## Ag$_{2}$Ba$_{3}$ in R$\bar{3}$, [11$\bar{2}$0] axis strained uniaxially by +2%
PW91 results
mean density of states in a window of roughly ±0.4 eV centred on E$_{F}$: 0.833 states/eV per atom

## WS3 in P6/mmm, at 4 GPa
DFT (PBE) results
mean density of states in a window of roughly ±0.4 eV centred on E$_{F}$: 0.518 states/eV per atom